DFT results

Calculations on TaNbC2 (P4/mmm) with LDA yield a density of states within about 0.2 eV of the Fermi level of 0.342 states/eV per atom and a mean Fermi velocity of 8.467 10⁵ m/s.